We ran optB86b-vdW on r²SCAN geometries on Ga diffusing by the vacancy mechanism in hexagonal VN (P-6m2, No. 187) (on V's site, paired with a vacancy of V) (remark: not checked against measurements; a structure wasn't relaxed in its final electronic state) and found that its solute-vacancy binding energy (positive if they attract) is 0.54 eV.

When Na diffusing by the vacancy mechanism in cubic OsAl (Pm-3m, No. 221) (on Al's site, paired with a vacancy of Al) is calculated with PBEsol on r²SCAN geometries (remark: not checked against measurements; a lower, disordered structure isn't counted; in the lowest pair an atom of Os has filled the Al vacancy and left its own site empty), the solute-vacancy binding energy (positive if they attract) is 0.70 eV.

We ran PBEsol on r²SCAN geometries on vanadium diffusing by the vacancy mechanism in hexagonal ZrB₂ (P6/mmm, No. 191) (on Zr's site, paired with a vacancy of Zr) (remark: not checked against measurements; may not be converged with the cell's size) and found that its solute-vacancy binding energy (positive if they attract) is 0.40 eV.

We ran optB86b-vdW on r²SCAN geometries on Y diffusing by the vacancy mechanism in orthorhombic ZrSi₂ (Cmcm, No. 63) (on Zr's site, paired with a vacancy of Zr, axes c < a < b) (remark: not checked against measurements) and found that its solute-vacancy binding energy (positive if they attract) is -0.02 eV.

We ran PBEsol on r²SCAN geometries on Cd diffusing by the vacancy mechanism in cubic TiC (Fm-3m, No. 225) (on C's site, paired with a vacancy of C) (remark: not checked against measurements) and found that its solute-vacancy binding energy (positive if they attract) is 0.13 eV.

We ran optB86b-vdW on r²SCAN geometries on Ti diffusing by the vacancy mechanism in hexagonal WC (P-6m2, No. 187) (on W's site, paired with a vacancy of W) (remark: not checked against measurements; may not be converged with the cell's size) and found that its solute-vacancy binding energy (positive if they attract) is 0.38 eV.

We ran RPBE on r²SCAN geometries on Ni diffusing by the vacancy mechanism in hexagonal HfB₂ (P6/mmm, No. 191) (on Hf's site, paired with a vacancy of Hf) (remark: not checked against measurements; may not be converged with the cell's size) and found that its solute-vacancy binding energy (positive if they attract) is -0.27 eV.

When K migration by the vacancy mechanism in Ni2Si (Pnma) (on Ni's site, paired with a vacancy of Ni, axes b < a < c) is calculated with DFT-r2SCAN (remark: not checked against measurements; the host rearranges differently round the pair and the lone vacancy; in the lowest pair an atom of Si has filled the Ni vacancy and left its own site empty), the solute-vacancy binding energy (positive if they attract) is 0.94 eV.

We ran optB86b-vdW on r²SCAN geometries on Co diffusing by the vacancy mechanism in cubic NiSi₂ (Fm-3m, No. 225) (on Ni's site, paired with a vacancy of Ni) (remark: not checked against measurements) and found that its solute-vacancy binding energy (positive if they attract) is 0.00 eV.

We ran PBEsol on r²SCAN geometries on Fe diffusing by the vacancy mechanism in orthorhombic RhSi (Pnma, No. 62) (on Rh's site, paired with a vacancy of Rh, axes b < a < c) (remark: not checked against measurements) and found that its solute-vacancy binding energy (positive if they attract) is 0.09 eV.

We ran RPBE on r²SCAN geometries on Na migration by the vacancy mechanism in Ti2AlN (P63/mmc) (on Al's site, paired with a vacancy of Al) (remark: not checked against measurements) and found that its solute-vacancy binding energy (positive if they attract) is -0.02 eV.

When W diffusing by the vacancy mechanism in orthorhombic TiSi₂ (Cmcm, No. 63) (on Ti's site, paired with a vacancy of Ti, axes a < c < b) is calculated with DFT-r2SCAN (remark: not checked against measurements), the solute-vacancy binding energy (positive if they attract) is 0.30 eV.

We ran optB86b-vdW on r²SCAN geometries on Pd migration by the vacancy mechanism in RuTi (Pm-3m) (on Ru's site, paired with a vacancy of Ru) (remark: not checked against measurements) and found that its solute-vacancy binding energy (positive if they attract) is 0.10 eV.

When Sn migration by the vacancy mechanism in TaN (P-62m) (on Ta's site, paired with a vacancy of Ta) is calculated with optB86b-vdW on r²SCAN geometries (remark: not checked against measurements; may not be converged with the cell's size), the solute-vacancy binding energy (positive if they attract) is -0.13 eV.

We ran RPBE on r²SCAN geometries on Cu migration by the vacancy mechanism in IrSi (Pnma) (on Si's site, paired with a vacancy of Si, axes b < a < c) (remark: not checked against measurements) and found that its solute-vacancy binding energy (positive if they attract) is 0.28 eV.

We ran RPBE on r²SCAN geometries on Ag diffusing by the vacancy mechanism in tetragonal Ru₂Al₃ (I4/mmm, No. 139) (on Al's site, paired with a vacancy of Al) (remark: not checked against measurements) and found that its solute-vacancy binding energy (positive if they attract) is 0.22 eV.

When Cr diffusing by the vacancy mechanism in cubic Ni₃Si (Pm-3m, No. 221) (on Ni's site, paired with a vacancy of Ni) is calculated with PBEsol on r²SCAN geometries (remark: not checked against measurements), the solute-vacancy binding energy (positive if they attract) is 0.00 eV.

When vacancy-assisted diffusion of substitutional Na on Ti sites in tetragonal Ti₂CN (I4₁/amd, No. 141) (an ordered alloy) is calculated with RPBE on r²SCAN geometries (remark: not checked against measurements), the solute-vacancy binding energy (positive if they attract) is -0.06 eV.